* W on Si's site near the interface of pseudomorphic Si0.75Ge0.25 on Si(001), d = 2.1 Å from interface 1 into Si0.75Ge0.25, NN: 4 Si: r2SCAN (remark: one site in one model; shallow levels aren't counted) q(EF = E_VBM), Si0.75Ge0.25 0.00 e, lowest-energy charge state with the Fermi level at the Si0.75Ge0.25 CBM -1 e